- Al(dmap)Cl2 adsorbed on Al/Cu-terminated θ-CuAl2(101), dmap: 1-dimethylamino-2-propoxide: rev-vdW-DF2 shortest bond from adsorbate Al to surface Cu 2.41 Å, shortest bond from adsorbate Al to surface Al 2.96 Å, shortest bond from adsorbate O to surface Al 1.84 Å, shortest bond from adsorbate Cl to surface Al 2.29 Å, longest C-C bond length within the adsorbate 1.53 Å, Al-O bond length within the adsorbate 1.92 Å